Simulation summary

We ran LDA on a 2D slab of Sb₂S₃ (in the Sb₂Se₃ lattice) and found that its hole mass (harmonic mean over directions) is 0.708 m_e.
When rhombohedral Li₂TaNbO₆ (lithium tantalum niobium oxide) in R-3, #148 is calculated with LDA, the hole mass (harmonic mean over directions) is 1.792 m_e.
When monoclinic GeO₂ in C2/c, #15 ((001) plane strained biaxially by -0.8%) is calculated with PBE (remark: doubtful), the hole mass (harmonic mean over directions) is 5.990 m_e.
We ran GLLB-SC on GeSi2O6 in C222 (+1% uniaxial strain along [001], other dimensions held) (remark: doubtful) and found that its hole mass (harmonic mean over directions) is 3.059 m_e.
When ZrSiC2 in P3m1 is calculated with LDA, the hole mass (harmonic mean over directions) is 2.086 m_e.
When monoclinic InAlN₂ (indium aluminum nitride) in Pm, #6 is calculated with PBE, the hole mass (harmonic mean over directions) is 0.750 m_e.
We ran revPBE on orthorhombic Cs₂Pb₂Cl₃Br₃ in Pmm2, #25 and found that its hole mass (harmonic mean over directions) is 0.178 m_e.
We ran r2SCAN on ScAlN2 in P-4m2 and found that its hole mass (harmonic mean over directions) is 1.918 m_e.